Calculated properties

When Cr5O12 (Pbcn) is measured, the formation enthalpy is -1.7894 eV/atom (298 K). r2SCAN+U gives Cr5O12 (P2_1/c, monoclinic) a heat of formation of -1.84 eV/atom.